[r2SCAN+rVV10] orthorhombic Cs4Li3AlAs2Te2 (Pccm, No. 49): enthalpy of formation = -1.0 eV/atom
[r2SCAN meta-GGA] orthorhombic PtGeO4 (Cmmm, No. 65): enthalpy of formation = -1.2 eV/atom
[r2SCAN meta-GGA] orthorhombic V2O5 (Pnma, No. 62): enthalpy of formation = -2.5 eV/atom [observed: V2O5 (Pmmn): formation enthalpy = -373 kcal/mol (298 K)]
[r2SCAN meta-GGA] SiAsH (P3m1): enthalpy of formation = 0.0 eV/atom
[r2SCAN meta-GGA] rhombohedral CaCO3 (R3m, No. 160): enthalpy of formation = -2.4 eV/atom [observed: CaCO3 (calcite, R-3c): formation enthalpy = -1206.9 kJ/mol]
[r2SCAN+rVV10] trigonal TlPt2Se3 (P-3m1, No. 164): enthalpy of formation = -0.5 eV/atom
[r2SCANh] orthorhombic In15NbMo8O48 (Cmm2, No. 35): enthalpy of formation = -1.9 eV/atom
[r2SCAN meta-GGA] trigonal Al35CmN36 (P3m1, No. 156): enthalpy of formation = -1.6 eV/atom